Simulation summary

## orthorhombic BaLaNO(100) surface (Pca2_1), film thickness 3.7 Å
r2SCAN+D3(BJ) results
theoretical band gap Eg: 1.06 eV

## MgIr2Sn2 (P-3m1), (11-20) surface, 8.9 Å film
DFT-PBEsol results
γ_surf: 1.19 J/m2